Simulation summary

CdAl2GeSbAs3 in Cm was studied in DFT-LDA, where its hole effective mass mh* harmonically averaged over directions equals 0.138 m₀, its polycrystalline shear modulus in the Voigt-Reuss-Hill approximation equals 34.36 GPa, its VRH Young's modulus equals 87.64 GPa, its frequency of the highest optical mode at Γ in the computed cell equals 349.3 1/cm, its Poisson's ratio (Voigt–Reuss–Hill average) equals 0.276 and its longitudinal sound velocity vl (polycrystalline) equals 4.737 km/s.
AgBS2 in I-42d was studied in DFT-LDA, where its hole effective mass mh* harmonically averaged over directions equals 0.664 m₀ and its frequency of the highest optical mode at Γ in the computed cell equals 678.0 1/cm.
Al₈AsP₇ in #216 was studied in r2SCAN+D4, where its hole effective mass mh* harmonically averaged over directions equals 0.348 m₀.
Cs2K2Mg4SbP3 in I4mm was studied in mTASK, where its hole effective mass mh* harmonically averaged over directions equals 0.860 m₀.
F₃SnTl in #148 was studied in r2SCAN+rVV10, where its hole effective mass mh* harmonically averaged over directions equals 3.022 m₀, its polycrystalline shear modulus in the Voigt-Reuss-Hill approximation equals 2.41 GPa, its VRH Young's modulus equals 7.00 GPa, its elastic stiffness coefficient c11 equals 29.34 GPa and its elastic stiffness coefficient c12 equals 26.36 GPa.
Within DFT (PBEsol), LaPdSb in #216 is found to have a hole effective mass mh* harmonically averaged over directions of 0.186 m₀, a polycrystalline shear modulus in the Voigt-Reuss-Hill approximation of 37.06 GPa, a VRH Young's modulus of 97.48 GPa, an elastic stiffness coefficient c11 of 153.7 GPa and an elastic stiffness coefficient c12 of 55.00 GPa.
Within WC, Mg3ZnSe3Te in Pm is found to have a hole effective mass mh* harmonically averaged over directions of 0.366 m₀.
Within HISS, Cd₂HgSSeTe in #5 is found to have a hole effective mass mh* harmonically averaged over directions of 0.265 m₀ and a frequency of the highest optical mode at Γ in the computed cell of 273.2 1/cm.